Task: estimate the the mean of r2SCAN and BEEF-vdW result for O_ads on Pt(111) (O2 dose 1 L, dosing temperature 350 K) (remark: a saddle wasn't confirmed).
Answer: Ead of the most recently adsorbed O atoms -1.08 eV and adsorption energy averaged over all adsorbed O atoms -1.08 eV

Q: What does BEEF-vdW (VASP) give for O_ads on Ni(111) (O2 dose 30 L, dosing temperature 400 K)?
A: The Ead of the most recently adsorbed O atoms is -2.17 eV and the adsorption energy averaged over all adsorbed O atoms is -2.20 eV.

Task: estimate the BEEF-vdW (VASP) result for O_ads on Os(0001) (O2 dose 30 L, dosing temperature 200 K).
Answer: Ead of the most recently adsorbed O atoms -1.43 eV and adsorption energy averaged over all adsorbed O atoms -1.97 eV

Q: What does r2SCAN (VASP) give for O_ads on Pd(111) (O2 dose 1 L, dosing temperature 450 K)?
A: The Ead of the most recently adsorbed O atoms is -1.59 eV and the adsorption energy averaged over all adsorbed O atoms is -1.61 eV.

Task: estimate the BEEF-vdW (VASP) result for chemisorbed O on 1 ML Rh/Ir(111) after dosing 100 L of O2 at 300 K.
Answer: Ead of the most recently adsorbed O atoms -1.34 eV and adsorption energy averaged over all adsorbed O atoms -1.58 eV

Q: What does the mean of r2SCAN and BEEF-vdW give for chemisorbed O on 1 ML Mo/W(110) after dosing 3 L of O2 at 300 K?
A: The Ead of the most recently adsorbed O atoms is -4.02 eV and the adsorption energy averaged over all adsorbed O atoms is -4.15 eV.

Task: estimate the PET-MAD (a learned potential) result for O_ads on Ta(110) (O2 dose 1000 L, dosing temperature 400 K).
Answer: Ead of the most recently adsorbed O atoms -4.82 eV and adsorption energy averaged over all adsorbed O atoms -5.60 eV

Task: estimate the BEEF-vdW (VASP, hop ceiling: 0.2, runs: 64) result for O_ads on W(110) (O2 dose 4.6 L, dosing temperature 300 K).
Answer: Ead of the most recently adsorbed O atoms -3.60 eV and adsorption energy averaged over all adsorbed O atoms -3.83 eV

Q: What does BEEF-vdW (VASP, hop ceiling: 3, lattice side: 96) give for O_ads on Ru(0001) (O2 dose 14 L, dosing temperature 400 K)?
A: The Ead of the most recently adsorbed O atoms is -1.79 eV and the adsorption energy averaged over all adsorbed O atoms is -2.25 eV.

Task: estimate the the mean of r2SCAN and BEEF-vdW result for oxygen on Mo(110), after 1 L of O2 at 450 K.
Answer: Ead of the most recently adsorbed O atoms -4.27 eV and adsorption energy averaged over all adsorbed O atoms -4.19 eV

Q: What does r2SCAN (VASP) give for O_ads on V(110) (O2 dose 1000 L, dosing temperature 250 K)?
A: The Ead of the most recently adsorbed O atoms is -2.68 eV and the adsorption energy averaged over all adsorbed O atoms is -4.55 eV.

Task: estimate the r2SCAN (VASP) result for O_ads on Cu(111) (O2 dose 10 L, dosing temperature 450 K).
Answer: Ead of the most recently adsorbed O atoms -1.71 eV and adsorption energy averaged over all adsorbed O atoms -1.76 eV

Task: estimate the r2SCAN (VASP) result for chemisorbed O on 1 ML Rh/Ru(0001) after dosing 1 L of O2 at 700 K.
Answer: Ead of the most recently adsorbed O atoms -2.04 eV and adsorption energy averaged over all adsorbed O atoms -2.04 eV

Task: estimate the the mean of r2SCAN and BEEF-vdW result for oxygen on Zr(0001), after 300 L of O2 at 600 K (remark: a bulk oxide is more stable).
Answer: Ead of the most recently adsorbed O atoms -4.82 eV and adsorption energy averaged over all adsorbed O atoms -5.61 eV

Task: estimate the the mean of r2SCAN and BEEF-vdW result for O_ads on Co(0001) (O2 dose 100 L, dosing temperature 250 K) (remark: a bulk oxide is more stable).
Answer: Ead of the most recently adsorbed O atoms -2.20 eV and adsorption energy averaged over all adsorbed O atoms -2.45 eV

Q: What does BEEF-vdW (VASP) give for oxygen on a monolayer of Pd on Ru(0001), after 1 L of O2 at 450 K?
A: The Ead of the most recently adsorbed O atoms is -0.62 eV and the adsorption energy averaged over all adsorbed O atoms is -0.61 eV.